Computed values

- (C4H4N2)(C2N2S)2 (P-1), element: N: r²SCAN+D4 main component Vzz of the nitrogen EFG tensor -9.27 10²¹ V/m², nitrogen quadrupole asymmetry parameter 0.48, ¹⁴N quadrupolar coupling constant CQ 4.584 MHz, ν_+(¹⁴N) 3.986 MHz